{"compound": "Cd₅ZnSe₄Te₂", "space_group": "P3m1, #156", "method": "Stillinger-Weber (force field)", "softest optical mode frequency at q = 0 (negative if unstable) [1/cm]": 27.59}